Crystal; Symmetry; Theory; Calculated band gap with SOC [eV]
In4BiTe2; #141; HSE06 hybrid DFT; 0.00